Computed values

When a sheet of Ni2SbTe2 (space group P63/mmc) (1 ML) is calculated with LDA, the formation energy from the elements is -0.15 eV atom⁻¹.

We ran GGA-PBE on FeNi (space group Cmmm) and found that its formation energy from the elements is -0.04 eV atom⁻¹.

When ordered Cd0.5Mg0.5O (space group R-3m) is calculated with MACE-MPA-0 (machine-learned potential), the formation energy from the elements is -1.95 eV atom⁻¹.

We ran SevenNet-l3i5 (machine-learned potential) on HfZrO4 (space group C2/m) and found that its formation energy from the elements is -3.45 eV atom⁻¹.

Measurements on ZrTiO4 (Pbcn) find a formation enthalpy of -2024.1 kJ/mol (298 K). We ran SevenNet-l3i5+D3(BJ) (machine-learned potential) on ordered Zr0.5Ti0.5O2 (space group C2) and found that its formation energy from the elements is -3.18 eV atom⁻¹.

We ran PBE+D3(BJ) on a sheet of BiSbSe2Te (space group R3m) (1 ML) and found that its formation energy from the elements is -0.17 eV atom⁻¹.

We ran LDA on Ir2WMoO8 (space group P-1) (remark: doubtful: it includes the strain energy of another functional's geometry) and found that its formation energy from the elements is -1.68 eV atom⁻¹.

When SrLa (space group P-6m2) is calculated with PBE+D3(BJ) (remark: doubtful: it includes the strain energy of another functional's geometry), the formation energy from the elements is 0.16 eV atom⁻¹.

When Be3P2 (space group Ia-3) is calculated with GGA-PBEsol, the formation energy from the elements is -0.25 eV atom⁻¹.

When Ga2In4P3Sb3 (space group C2) is calculated with WC (remark: doubtful: it includes the strain energy of another functional's geometry), the formation energy from the elements is -0.14 eV atom⁻¹.

We ran GGA-PBE on In2PSb (space group R-3m) and found that its formation energy from the elements is 0.01 eV atom⁻¹.

When β-NaFeO2-type magnesium silicon nitride is calculated with PET-OMAD-S (machine-learned potential), the formation energy from the elements is -1.31 eV atom⁻¹.